Simulation summary

KMgSb (P4/nmm) by PET-OMat-S (machine-learned potential) => bulk modulus B0 22 GPa
RbLiTa₂O₆ (Pmm2) by MACE-MPA-0 (machine-learned potential) => bulk modulus B0 124 GPa